Computed values

At the PBEsol on HSE06 geometries level, Ca on Al's site in α-Al2O3 (space group R-3c) (charge +1, spin 1, about C1 symmetry, nucleus: Al with 6 O at 1.80 to 2.05 Å, 2.0 Å from the atom with the most spin, mean of 2 alike) (remark: the isotropic part lacks core polarization) shows an isotropic hyperfine parameter a for ²⁷Al of -6.13 MHz and a ²⁷Al anisotropic hyperfine constant b (A∥ = a + 2b) of -0.32 MHz.
At the HSE06 level, a nearest-neighbor Zr_Al–V_N pair in wurtzite aluminum nitride (charge +1, spin 1/2, about Cs symmetry, nucleus: Al with 3 N at 1.86 to 1.90 Å, 3.04 Å from the atom with the most spin, mean of 2 alike) (remark: the isotropic part lacks core polarization) shows an isotropic hyperfine parameter a for ²⁷Al of 10.9 MHz and a ²⁷Al anisotropic hyperfine constant b (A∥ = a + 2b) of 3.83 MHz.